First-principles data

Zn3BeS4 in R3m was studied in an optimally tuned hybrid (PBE-based, with a spin-orbit correction), where its theoretical lowest direct band gap minus fundamental band gap from the optimally tuned hybrid equals 0.00 eV.

Within an optimally tuned hybrid (PBE-based, with a spin-orbit correction), ZnLiCsTe2 in I-4m2, no. 119 is found to have a theoretical lowest direct band gap minus fundamental band gap from the optimally tuned hybrid of 0.00 eV.